Computed values

alpha-Al$_2$O$_3$ in R$\bar{3}$c, (C$_{\mathrm{O}}$ + Cl$_{\mathrm{O}}$) complex, charge 0, spin 1/2, about C1 symmetry, nucleus: Al with 5 O at 1.89 to 2.06 Å and 1 C at 1.91 Å, 1.91 Å from the atom with the most spin by HSE06 (remark: the isotropic part lacks core polarization) => principal ²⁷Al hyperfine coupling of smallest magnitude -11.1 MHz, intermediate-magnitude principal component of A(²⁷Al) -19.2 MHz, principal ²⁷Al hyperfine coupling of largest magnitude -19.5 MHz
wurtzite AlN, (Hf$_{\mathrm{Al}}$ + Vac$_{\mathrm{N}}$) complex, charge +1, spin 1/2, about Cs symmetry, nucleus: Al with 4 N at 1.87 to 1.90 Å, 3.28 Å from the atom with the most spin, mean of 2 alike by HSE06 (remark: the isotropic part lacks core polarization) => principal ²⁷Al hyperfine coupling of smallest magnitude 9.56 MHz, intermediate-magnitude principal component of A(²⁷Al) 9.62 MHz, principal ²⁷Al hyperfine coupling of largest magnitude 12.3 MHz